formula, symmetry, case, theory, lowest zone-center optical phonon frequency (negative if imaginary) [cm-1]
YCoGa5, P4/mmm, -, DFT (PBE), 84.09
SiGe5, I-4m2, -, GFN1-xTB (tight binding), 60.66
CaSbSe3, R-3, -, PET-OMAD-S+D3(BJ) (machine-learned potential), 40.45
LiSbTe2, P-3m1, "-3% uniaxial strain along [0001], other dimensions held", vdW-DF-cx, 73.31
SnPb4CGe4, R3m, -, PET-OMAD-S (machine-learned potential), 19.45
ordered Ge0.25Si0.75, P3m1, under 2 GPa, revPBE, 84.82
AuAgSb3, C2, -, MACE-MPA-0 (machine-learned potential), 25.52
ordered Si0.5Ge0.5, P3m1, -0.5% uniaxial strain parallel to [1-100], PET-OMAD-S (machine-learned potential), 59.50